First-principles data

compound  symmetry  case  functional  energy ħω of the lower of the two F modes transverse to the diffusion path (frozen lattice) [meV]  higher F vibrational frequency ħω normal to the jump path in a rigid host lattice [meV]
nickel disilicide (NiSi₂)  Fm3̄m  migration of the fluorine interstitial, highest saddle point along the three-dimensional migration path, F adjacent to 2 Si and 1 Ni  r²SCAN  40  48